HSE12 predicts that a (101̄0)-oriented hexagonal Sc₃RhGa₃Si₂ surface (P6̄2m) (22.6 Å thick) (remark: doubtful: it includes the strain energy of another functional's geometry) has a surface energy of 1.4 J/m2.
hybrid DFT (HSE06) gives a (100)-oriented orthorhombic Ag₂Se surface (Pnma) (10.5 Å thick) (remark: doubtful: it includes the strain energy of another functional's geometry) a surface energy of 0.2 J/m2.
DFT (r2SCAN) gives the (110) surface of Ru2RhNi2Al5 (P4mm) (6.3 Å film) a surface energy of 2.1 J/m2.
rVV10 gives the (010) surface of LiMgCl2Br (P21/m) (11.3 Å film) (remark: doubtful: it includes the strain energy of another functional's geometry) a surface energy of 0.4 J/m2.
DFT (LDA) gives a (110)-oriented tetragonal MnPdGa₂ surface (P4/mmm) (3.9 Å thick) (remark: doubtful: it includes the strain energy of another functional's geometry) a surface energy of 1.7 J/m2.
hybrid DFT (HSE06) gives a (110)-oriented tetragonal Ti₃TaIn₂ surface (P4/mmm) (9.3 Å thick) (remark: doubtful: it includes the strain energy of another functional's geometry) a surface energy of 1.9 J/m2.
DFT-PBEsol gives the (100) surface of Cs2PbF2Cl2 (I4/mmm) (9.7 Å film) a surface energy of 0.2 J/m2.
HSEsol gives a (100)-oriented tetragonal Pd₇CuAs₂ surface (I4/mmm) (5.9 Å thick) (remark: doubtful: it includes the strain energy of another functional's geometry) a surface energy of 1.3 J/m2.
N12 gives the (100) surface of Sc3Se2S (Immm) (5.6 Å film) (remark: doubtful: it includes the strain energy of another functional's geometry) a surface energy of 0.9 J/m2.
hybrid DFT (HSE06) predicts that a (100)-oriented tetragonal Ti₂WGe₂ surface (P4/mbm) (13.2 Å thick) (remark: doubtful: it includes the strain energy of another functional's geometry) has a surface energy of 2.4 J/m2.
r2SCAN+SOC predicts that the (001) surface of Ti2Sn (I4/mmm) (13.5 Å film) has a surface energy of 2.8 J/m2.
hybrid DFT (HSE06) predicts that a (100)-oriented tetragonal CoPtCu surface (I4mm) (10.6 Å thick) (remark: doubtful: it includes the strain energy of another functional's geometry) has a surface energy of 1.9 J/m2.
SOGGA predicts that a (112̄0)-oriented trigonal Ta₂NbSiC₄ surface (P3m1) (8.2 Å thick) (remark: doubtful: it includes the strain energy of another functional's geometry) has a surface energy of 2.2 J/m2.
PET-OMat-S (machine-learned potential) gives a (100)-oriented tetragonal BaZnIn₃ surface (I4mm) (4.7 Å thick) a surface energy of 0.5 J/m2.
rigid-ion Morse (force field) predicts that a (010)-oriented orthorhombic ordered Ge₀.₅Si₀.₅O₂ surface (Cmmm) (12.3 Å thick) has a surface energy of 1.9 J/m2.
hybrid DFT (HSE06) gives the (001) surface of CrIr3 (Pmmn) (9.3 Å film) (remark: doubtful: it includes the strain energy of another functional's geometry) a surface energy of 3.2 J/m2.
DFT (r2SCAN) predicts that a (100)-oriented orthorhombic InAl₂P₂Sb surface (Imm2) (12.3 Å thick) has a surface energy of 0.6 J/m2.
PET-OMat-S (machine-learned potential) gives a (110)-oriented cubic La₂CrGa₆ surface (Fm3̄m) (6.3 Å thick) (remark: not the ground state) a surface energy of 1.1 J/m2.
BEEF-vdW gives the (100) surface of FeTi2Si2 (P4/mbm) (9.0 Å film) (remark: doubtful: it includes the strain energy of another functional's geometry) a surface energy of 2.4 J/m2.
PET-MAD-S 1.6 (machine-learned potential) gives a (110)-oriented cubic Y₂AuZn surface (Fm3̄m) (5.0 Å thick) a surface energy of 1.1 J/m2.
DFT-PBEsol predicts that the (110) surface of AgCu9 (Pmmm) (8.3 Å film) has a surface energy of 1.5 J/m2.
DFT (r2SCAN) gives a (0001)-oriented rhombohedral Sc₄Ir₃ surface (R3̄m) (14.6 Å thick) a surface energy of 1.1 J/m2.
EAM (force field) gives a (110)-oriented tetragonal PtNi₄ surface (I4/m) (4.0 Å thick) a surface energy of 2.4 J/m2.
r2SCAN+SOC predicts that a (110)-oriented tetragonal Ta₃Ru₂Al surface (P4/mmm) (4.2 Å thick) (remark: doubtful: it includes the strain energy of another functional's geometry) has a surface energy of 2.4 J/m2.
HISS predicts that a (001)-oriented orthorhombic ScGe₂ surface (Cmcm) (5.7 Å thick) (remark: doubtful: it includes the strain energy of another functional's geometry) has a surface energy of 1.3 J/m2.
DFT-PBEsol gives the (11-20) surface of CsYMnBr6 (P312) (7.0 Å film) a surface energy of 0.1 J/m2.
DFT (LDA) predicts that a (001)-oriented monoclinic Rb₂MoO₂S₂ surface (C2/c) (12.7 Å thick) (remark: doubtful: it includes the strain energy of another functional's geometry) has a surface energy of 0.2 J/m2.
hybrid DFT (HSE06) gives a (001)-oriented monoclinic ScAu₈Ga₂ surface (C2/m) (13.0 Å thick) (remark: doubtful: it includes the strain energy of another functional's geometry) a surface energy of 0.8 J/m2.
DFT (r2SCAN) gives the (110) surface of Li4IrO4 (I4/m) (10.1 Å film) (remark: not the ground state; doubtful: two programs disagree under PBEsol) a surface energy of 0.7 J/m2.
PET-MAD-S 1.6 (machine-learned potential) gives a (001)-oriented orthorhombic ZrIr₂Si surface (Cmcm) (6.9 Å thick) a surface energy of 2.9 J/m2.
DFT (r2SCAN) gives a (010)-oriented orthorhombic CuGa₂AsSe₂ surface (Cmc2₁) (6.8 Å thick) a surface energy of 0.3 J/m2.
DFT-PBEsol predicts that a (110)-oriented cubic MgRuNiGa surface (F4̄3m) (10.5 Å thick) has a surface energy of 1.8 J/m2.